Simulation summary

DFT-r2SCAN run on CuCaP (I4₁md, #109) finished: magnitude of the Cu quadrupole coupling constant = 60.0 MHz, maximum copper nuclear quadrupole resonance (NQR) frequency = 30.0 MHz, principal EFG component Vzz at the P site = -2.42 ×10²¹ V/m², P quadrupolar asymmetry parameter ηQ = 0.19
DFT-r2SCAN run on CaSbF₅ (C2/c, #15) finished: magnitude of the Sb quadrupole coupling constant = 143 MHz, maximum antimony nuclear quadrupole resonance (NQR) frequency = 40.5 MHz